{"compound": "orthorhombic silver(I) nitrite", "space_group": "Imm2, no. 44", "system": "two-dimensional (2D) nanosheet, number of layers: 1", "method": "PBE0@PBE", "ionization energy [eV]": 7.7}
{"compound": "monoclinic dilithium carbonate(001) slab", "system": "8.4 Å thin film", "method": "PBE0@PBE", "ionization energy [eV]": 7.9}